When Ca2CdNSb (space group P4/mmm) is calculated with GGA-PBEsol, the volume is 20.9 Å³ per atom.
When Sn3Si2Ge2C3 (space group Cm) is calculated with GGA-PBEsol, the volume is 16.9 Å³ per atom.
We ran PET-MAD-S 1.6 (machine-learned potential) on InAl2P2Sb (space group P3m1) and found that its volume is 24.7 Å³ per atom.
We ran PET-OMAD-S (machine-learned potential) on SrCu2O2 (space group I41/amd) (+2% uniaxial strain along [001]) and found that its volume is 14.2 Å³ per atom.